First-principles data

| crystal | symmetry | system | method | remark | result | experiment |
|---|---|---|---|---|---|---|
| orthorhombic Sr2Au5Al5 | #47 | palladium incorporated on the gold sublattice (next to 6 Al), site fraction 1/10 | r2SCAN | - | density of states within about 0.4 eV of the Fermi level 0.376 states/eV per atom | - |
| B20 NiSi | - | magnesium incorporated on the nickel sublattice, site fraction 1/16 | HSE06 | doubtful: it includes the strain energy of another functional's geometry | substitution energy 2.86 eV | - |
| orthorhombic Ba2Pt3CuGe4 | #21 | aluminum incorporated on the platinum sublattice (4-fold site), site fraction 1/9 | r²SCAN+rVV10 | - | substitution energy 0.61 eV | - |
| monoclinic Ti2TaW2Mo4 | #12 | (001) face, 13.4-Å-thick slab | HSE06 | - | density of states within about 0.2 eV of the Fermi level 0.692 states/eV per atom | - |
| TiRu3O8 | P2/m | neutral Ti-on-Ru antisite (site 2 of 2), 48-atom cell, from the pure elements | PBEsol | - | formation energy -5.26 eV | - |
| tetragonal MgLaCoAl2 | #123 | neutral aluminum-on-lanthanum antisite defect, 30-atom supercell, elemental reference states | revTPSS | doubtful: it includes the strain energy of another functional's geometry | formation energy 2.68 eV | - |
| Mg3Hf2TiPd6 | Cmmm | - | HSE06 | - | computed band gap 0.00 eV | - |
| trigonal TaGe2 | #153 | zinc incorporated on the germanium sublattice, site fraction 1/18 | r2SCAN | - | substitution energy -0.09 eV | - |
| CaIrO3-type MgSiO3 | - | - | HSE06 | - | lattice constant a 2.679 Å; lattice constant b 9.085 Å; lattice constant c 6.646 Å; density 4.122 g/cm³; mean distance to the nearest neighbour 1.839 Å; shortest distance between two atoms 1.788 Å | MgSiO3 (enstatite, Pbca): density = 3.25 g/cm³ (natural gem material, typical value) |
| Sr2Zn3Ga5 | P-4m2 | neutral H interstitial, 30-atom cell | r2SCAN | - | largest shift of a host atom 0.164 Å | - |
| monoclinic Hf2TiN2 | #12 | - | r²SCAN-L | - | density of states within about 0.4 eV of the Fermi level 0.440 states/eV per atom | - |
| trigonal La2Pd6B | #164 | neutral boron self-interstitial, calculated in a cell of 27 atoms | r²SCAN+SOC | - | density of states within about 0.4 eV of the Fermi level 0.283 states/eV per atom | - |
| hexagonal ZrPdSi | #189 | - | PET-OMat-S (machine-learned potential) | - | formation energy -0.96 eV per atom | - |
| tetragonal Ag3Cu | #129 | (100) face, 8.5-Å-thick slab | r2SCAN | - | work function 4.26 eV | - |
| monoclinic Ca2La3Ir2 | #12 | - | SevenNet-0 (machine-learned potential) | - | formation energy -0.51 eV per atom | - |
| tetragonal Pt3Cu | #123 | (110) face, 9.7-Å-thick slab | vdW-DF3-opt2 | doubtful: it includes the strain energy of another functional's geometry | surface energy 2.22 J/m² | - |
| tetragonal MgIrZn | #107 | (110) face, 13.3-Å-thick slab | r²SCAN+SOC | - | work function 4.41 eV | - |
| cubic Ba2RuInO6 | #225 | mercury incorporated on the indium sublattice, site fraction 1/4 | MACE-MPA-0 (machine-learned potential) | not the ground state | substitution energy 3.80 eV | - |
| rhombohedral Bi2Te3 | #160 | nanosheet, 2L | HSE06+D3 | - | ionization energy 5.42 eV | Bi2Te3 (R-3m): ionisation energy = 5.3 eV (photoemission threshold) |
| tetragonal HgS | #136 | neutral missing mercury atom, 32-atom supercell, Hg-rich conditions | PBEsol | - | formation energy 2.45 eV | - |
| ferroelectric LiNbO3 | #161 | yttrium incorporated on the niobium sublattice, site fraction 1/8 | r2SCAN | - | lattice constant a 5.200 Å; lattice constant c 14.12 Å; mean distance from the doped site to its 6 nearest neighbours 2.228 Å; change in volume per atom 3.155 % | - |
| triclinic Zr2Cu2P3 | #2 | antimony incorporated on the phosphorus sublattice (next to 4 Cu and 3 Zr), site fraction 1/12 | PBEsol | - | density of states within about 0.4 eV of the Fermi level 0.376 states/eV per atom | - |
| orthorhombic Zr3B4 | #71 | neutral carbon in an interstitial position, 35-atom supercell, B-rich conditions | r2SCAN | - | formation energy -0.33 eV | - |
| orthorhombic ordered InP0.75Sb0.25 | #25 | neutral missing phosphorus atom (site 2 of 2), 32-atom supercell, elemental reference states | PBEsol | - | formation energy 2.31 eV | - |
| rhombohedral Y5Sc3As8 | #166 | neutral scandium-on-yttrium antisite defect (site 2 of 3), 32-atom supercell, elemental reference states | PET-MAD-S 1.6 (machine-learned potential) | - | formation energy 0.41 eV | - |
| δ-GaSe | P63mc | - | rev-vdW-DF2 | - | formation energy -0.56 eV per atom | GaSe (phase not stated): formation enthalpy = -161.2 kJ/mol |
| orthorhombic Sr2MgGa3Al4 | #21 | calcium incorporated on the strontium sublattice, site fraction 1/6 | r²SCAN+SOC | - | density of states within about 0.4 eV of the Fermi level 0.241 states/eV per atom | - |
| tetragonal Hf4AuS8 | #119 | neutral gold self-interstitial, calculated in a cell of 26 atoms | HSE06 | - | density of states within about 0.4 eV of the Fermi level 0.292 states/eV per atom | - |
| orthorhombic LiInS2 | - | (100) face, 3.4-Å-thick slab | optB88-vdW | doubtful: it includes the strain energy of another functional's geometry | surface energy 0.51 J/m² | - |
| trigonal Sr6Rh2Ag | #162 | (10-10) face, 12.7-Å-thick slab | PBEsol | - | density of states within about 0.2 eV of the Fermi level 0.678 states/eV per atom | - |
| trigonal Ti2Co2NiSi4 | #164 | copper incorporated on the cobalt sublattice, with 12.5% copper | r2SCAN | doubtful: the average over energy may be far from the value at the Fermi level itself, and can even change the other way | density of states within about 0.4 eV of the Fermi level 0.427 states/eV per atom | - |
| trigonal MgTlO6I | #149 | (11-20) face, 7.8-Å-thick slab | HSE06 | - | computed band gap 1.89 eV | - |